Simulation summary

Compound & Space group & System & Functional & Remark & Result \\
\hline
Sb4S2TeSeI4 & Pm & 2 + 2 superlattice & PBE+D3(BJ) & - & formation energy -0.47 eV/atom \\
ScInAlGaO6 & R3 & 1 + 1 superlattice & r2SCAN & - & calculated band gap 3.75 eV \\
MgZnPI & Pm & 1 + 1 superlattice & PBE0@PBE & - & calculated band gap 2.35 eV \\
KNaLi2Te2 (potassium sodium lithium telluride) & Pmma, orthorhombic & SL with (m, n) = (1, 1) & LDA & - & volume 25.6 Å³/atom \\
MoTeSe & R3m, rhombohedral & - & optB88-vdW & - & elastic constant C33 44.58 GPa; elastic constant C44 12.97 GPa; highest zone-centre vibration of the computed cell 301.7 cm⁻¹; Poisson's ratio (Hill average) 0.248 \\
Li2AgBi & F-43m & - & rSCAN & - & density of states within about 0.4 eV of the Fermi level 0.056 states/eV per atom \\
MoSSe & - & nanosheet, bilayer, one layer rotated by 180°, S directly above Se & PBE+D3(BJ) & doubtful & ionization potential 4.56 eV \\
Cd3SSeTe & Cm, monoclinic & - & PET-OMat-S (machine-learned potential) & - & bulk modulus 43 GPa \\
Re4S2Se5Te & P3m1, trigonal & - & PBE+D3(BJ) & - & density of states within about 0.4 eV of the Fermi level 0.697 states/eV per atom \\
intermetallic IrPt & R-3m, rhombohedral & SL with (m, n) = (1, 1) & LDA & - & density of states within about 0.4 eV of the Fermi level 1.305 states/eV per atom; Drude plasma energy (mean over directions) 8.576 eV; Drude plasma energy (in the basal plane) 8.416 eV; Drude plasma energy (along c) 8.888 eV; resistivity times mean free path, ρλ (mean over directions) 4.114 10⁻¹⁶ Ω m²; resistivity times mean free path, ρλ (in the basal plane) 4.247 10⁻¹⁶ Ω m² \\
HfSTe & - & nanosheet, bilayer, 0° twist, Te atop S & MS2 & doubtful & work function 4.88 eV \\
CoPdSbAs & Pmm2, orthorhombic & - & WC & - & calculated band gap 0.00 eV \\
ZrWC (zirconium tungsten carbide) & P3m1, trigonal & - & WC & - & density of states within about 0.4 eV of the Fermi level 0.572 states/eV per atom \\
C & - & nanosheet, parallel bilayer, C-on-C stacking & rev-vdW-DF2 & doubtful & work function 4.43 eV \\
Cd2AsCl & P3m1, trigonal & - & PBEsol & - & volume 28.7 Å³/atom \\
ZrS2 (zirconium sulfide) & - & nanosheet & r2SCAN+rVV10 & - & ionization potential 6.72 eV \\
PdNiSe4 (palladium nickel selenide) & P2/m, monoclinic & - & r2SCAN & - & density of states within about 0.4 eV of the Fermi level 0.402 states/eV per atom \\
GaSe (gallium selenide) & - & nanosheet, bilayer, 180° twist, Se on top of Se & PBE+D3(BJ) & - & lattice constant a 3.767 Å; mean distance to the nearest neighbour 2.461 Å; height between the outermost atoms 13.41 Å; spacing of the two layers' centres 8.595 Å \\
ZnCdHg2S4 & P3m1 & 1 + 1 superlattice & PET-OMat-S (machine-learned potential) & - & bulk modulus 54 GPa \\
MoWGe2Si2 & P4mm, tetragonal & SL with (m, n) = (2, 2) & PBE & - & formation energy -0.20 eV/atom \\
Sn2Ge2TeSSe2 & Pm, monoclinic & SL with (m, n) = (2, 2) & rev-vdW-DF2 & doubtful: the gap is so narrow that the bands may be inverted & electron effective mass 0.22 m_e \\
CdCl2 (cadmium chloride) & - & nanosheet & PBE+D3(BJ) & - & lattice constant a 3.846 Å; mean distance to the nearest neighbour 2.656 Å; height between the outermost atoms 2.914 Å \\
intermetallic Ni4Co & I4/m, tetragonal & - & revTPSS & - & magnetic moment 0.85 μB/atom \\
WSiGe & Pmmn, orthorhombic & SL with (m, n) = (2, 2) & SevenNet-0 (machine-learned potential) & - & shear modulus (Hill average) 51.20 GPa; Young's modulus (Hill average) 140.0 GPa; Poisson's ratio (Hill average) 0.367; longitudinal speed of sound in a polycrystal 4.749 km/s; transverse speed of sound in a polycrystal 2.175 km/s; elastic Debye temperature 298.9 K \\